Simulation summary

According to r2SCAN+rVV10 on rev-vdW-DF2 geometries, an ordered monolayer of the thiol C6HF5S (R-SH → RS* + ½ H2, R = pentafluorophenyl) on clean RuAl(110) surface (surface density 2.66 molecules per nm², 1 in each cell) (remark: not checked against measurements; r2SCAN+rVV10's magnetism here may be an artefact) has a work function Φ of the uncoated substrate of 4.81 eV.